We ran DFT (r2SCAN) on FeCrP4 (space group P2/m) and found that its largest atomic moment is 2.01 μB, its magnetisation is 0.00 T and its lead of parallel spins over the best other order is -103.1 meV per magnetic atom.